Ga3In4As7 in P1, neutral As vacancy (site 2 of 7), supercell size: 28 atoms by MS-PBEl → calculated gap between filled and empty levels 0.000 eV
SnGe3Si2N8 in C2/m, neutral Ge vacancy (6-fold site), supercell size: 28 atoms by HSE06 → calculated gap between filled and empty levels 0.062 eV, net spin moment of the cell 4 μB, largest spin moment on one atom 0.597 μB
Sn2BiSb3Te8 in Cm, neutral Te vacancy (site 6 of 8), 42-atom cell by r2SCAN+rVV10 → calculated gap between filled and empty levels 0.164 eV
wurtzite ZnTe in P63mc, Ta substituting for Zn, 1 in 18 by HLE17 → calculated gap between filled and empty levels 0.000 eV
Sn3Ge8Si in P3m1 by HSE06 → calculated gap between filled and empty levels 0.000 eV
In7P2Sb5 in Cm, neutral P vacancy (site 1 of 2), 42-atom cell by HSE06 → calculated gap between filled and empty levels 0.000 eV
MnLiCs2H6 in P-3, neutral He interstitial, supercell size: 30 atoms by HSE06 → calculated gap between filled and empty levels 2.902 eV, net spin moment of the cell 6 μB, largest spin moment on one atom 2.142 μB
AlIn3N3As in Pm, Sn substituting for In (site 2 of 3), +2.4% biaxial strain in the (100) plane (indexed on the ordered cell), 16.7% Sn doping by r²SCAN → calculated gap between filled and empty levels 0.000 eV
Sr2SbBr in R-3m, neutral Br vacancy, supercell size: 28 atoms by TASK → calculated gap between filled and empty levels 1.741 eV
stannite SnHgCu2Te4, I substituting for Te, 1/16 substitution by SG4 → calculated gap between filled and empty levels 0.000 eV
ordered In0.2Ga0.8As in Cm, Ge substituting for As (site 4 of 5), 1/15 substitution by PBEsol → calculated gap between filled and empty levels 0.000 eV, calculated widest gap near the Fermi level 0.271 eV; vs experiment: In0.2Ga0.8As (alloy, F-43m): band gap 1.13 eV (film, 300 K, direct, epitaxial single crystal on (100) GaAs, n = 1e17 to 1e18 cm-3, electroreflectance)
In8As3Sb5 in R3m, neutral Sb vacancy (site 4 of 5), 48-atom cell by HSE06 → calculated gap between filled and empty levels 0.000 eV
CrF5 in C2/c, neutral Cu interstitial, supercell size: 36 atoms by HSE06 → calculated gap between filled and empty levels 0.485 eV, net spin moment of the cell 11 μB, largest spin moment on one atom 1.669 μB
CdHg2SSe2 in Cm, As substituting for S, 1 in 6 by r2SCAN+D4 → calculated gap between filled and empty levels 0.000 eV
AlGa2In3Sb6 in P-4m2, B substituting for Ga, 1/4 substitution by mBEEF → calculated gap between filled and empty levels 0.053 eV
Sn4PbMgSe6 in P2/m, neutral Se vacancy (site 4 of 4), supercell size: 24 atoms by MS-B86bl → calculated gap between filled and empty levels 0.118 eV
ZnHg4Se2Te3 in Imm2 by MS0 → calculated gap between filled and empty levels 0.000 eV
In6NP5 in P3m1 by MS1 → calculated gap between filled and empty levels 0.000 eV
C40 MoSi2, Pd substituting for Si, 1/18 substitution by HSE06 → calculated gap between filled and empty levels 0.000 eV
Sc2AlNbO7 in Cm, neutral O vacancy (site 4 of 5), 33-atom cell by GW (G₀W₀@r2SCAN) → calculated gap between filled and empty levels 3.612 eV
IrRbTe2 in R-3m, Ru substituting for Ir, 1/7 substitution by HSE06 → calculated gap between filled and empty levels 0.851 eV, net spin moment of the cell 0.993 μB, largest spin moment on one atom 0.873 μB
W2BaO6 in C2/m, Nb substituting for W, 1/8 substitution by HSE06 → calculated gap between filled and empty levels 0.000 eV
AlZn2CuS4 in I-42m, Ge substituting for Al, 1/5 substitution by HSE06 → calculated gap between filled and empty levels 0.641 eV, net spin moment of the cell 1 μB, largest spin moment on one atom 0.176 μB
ordered In0.5Ga0.5P in R-3m, neutral In vacancy, supercell size: 32 atoms by r²SCAN (remark: doubtful: the moment doesn't fit the electron count, so bands are partly filled on this k-mesh) → calculated gap between filled and empty levels 0.000 eV